First-principles data

AM05 gives epsilon-Cu3Sb (space group Pmmn) an electronic density of states near the Fermi level (within about 0.2 eV) of 0.281 states/eV per atom.
DFT (r2SCAN) predicts that CaO2 (space group #139) (on the lattice of SrO2) (remark: doubtful) has a hole conductivity effective mass (directional harmonic mean) of 2.042 m_e.